{"formula": "CdZnSeTe", "sg": "R3m", "case": "(11-20) surface, 6.3 Å film", "xc": "LDA", "electron affinity [eV]": 4.04}
{"formula": "BAs", "sg": "P-6m2", "case": "sheet, 3 layers", "xc": "PBE", "electron affinity [eV]": 4.24}
{"formula": "zinc-blende InSb", "sg": "F-43m", "case": "(110) surface, 11.5 Å film", "experiment": "electron affinity 4.59 eV (single crystal, (110) face, photoelectric threshold minus gap)", "xc": "r2SCAN+rVV10", "electron affinity [eV]": 3.94}
{"formula": "InGaSb₂", "sg": "#156", "case": "(112̄0) surface, 4.4 Å thick layer", "xc": "PBE", "electron affinity [eV]": 3.78}
{"formula": "PtSnTeSSe₂", "case": "isolated sheet", "xc": "PBE", "remark": "doubtful", "electron affinity [eV]": 4.30}
{"formula": "AlScN₂", "sg": "#33", "case": "(010) surface, 3.4 Å thick layer", "xc": "PBEsol", "electron affinity [eV]": 2.33}
{"formula": "2H-silicon carbide", "sg": "#186", "case": "(101̄0) surface, d_slab = 21.4 Å, hydrogen termination", "xc": "HSE06@PBE", "electron affinity [eV]": 2.08}
{"formula": "HfSSe", "sg": "#156", "case": "isolated sheet, 2-layer", "xc": "LDA", "remark": "doubtful", "electron affinity [eV]": 5.30}
{"formula": "platinum(IV) sulfide (PtS₂)", "case": "neutral antisite sulfur on the platinum sublattice (S_Pt) in a sheet, 36-atom simulation cell, biaxially strained in-plane by +2%", "xc": "HSE06", "electron affinity [eV]": 4.60}
{"formula": "orthorhombic Bi2Se3", "sg": "Pnma", "case": "(100) surface, 17.5 Å film", "xc": "PBE+D3(BJ)", "electron affinity [eV]": 4.38}
{"formula": "CdSiN2", "sg": "R3m", "case": "(11-20) surface, 9.4 Å film", "xc": "PBEsol", "electron affinity [eV]": 4.69}
{"formula": "niobium mononitride (NbN)", "sg": "#109", "case": "(110) surface, 5.1 Å thick layer", "xc": "PBEsol", "electron affinity [eV]": 2.94}
{"formula": "CaAl2Si2", "sg": "P-3m1", "case": "(11-20) surface, 4.1 Å film", "xc": "PBE+D4", "electron affinity [eV]": 3.66}
{"formula": "bismuth disulfide (BiS₂)", "sg": "#12", "case": "(001) surface, 4.4 Å thick layer", "xc": "PBE0@PBE", "electron affinity [eV]": 3.43}
{"formula": "yttria (Y₂O₃)", "sg": "#60", "case": "(010) surface, 5.8 Å thick layer", "experiment": "Y2O3 (Ia-3): electron affinity 1.84 eV", "xc": "PBE", "electron affinity [eV]": 2.67}
{"formula": "W₂SSe₃", "sg": "#11", "case": "isolated sheet, 1-layer-thick film", "xc": "HSE06@PBE", "remark": "doubtful", "electron affinity [eV]": 3.04}
{"formula": "tetragonal silver indium diselenide", "case": "(110) surface, 8.6 Å thick layer", "xc": "HSEsol", "electron affinity [eV]": 4.41}
{"formula": "GeSiO₄", "sg": "#65", "case": "(010) surface, 12.3 Å thick layer", "xc": "PBE0@PBE", "electron affinity [eV]": 4.54}
{"formula": "IrSbS", "sg": "#31", "case": "(100) surface, 3.8 Å thick layer", "xc": "LDA", "electron affinity [eV]": 4.68}
{"formula": "LiF", "case": "(001) film, about 10 Å thick, with Ag for the outermost Li", "xc": "PBEsol", "electron affinity [eV]": 4.77}
{"formula": "AlGa₃N₄", "sg": "#156", "case": "(112̄0) surface, 4.8 Å thick layer", "xc": "PBE", "electron affinity [eV]": 4.17}
{"formula": "CuLiO₂", "sg": "#12", "case": "(100) surface, 5.0 Å thick layer", "xc": "PBEsol", "electron affinity [eV]": 5.68}
{"formula": "Al₅P₄As", "sg": "#160", "case": "(112̄0) surface, 7.8 Å thick layer", "xc": "PBE", "electron affinity [eV]": 4.32}
{"formula": "Mg₃STe₂", "sg": "#156", "case": "(112̄0) surface, 4.4 Å thick layer", "xc": "HSE06@PBE", "electron affinity [eV]": 2.83}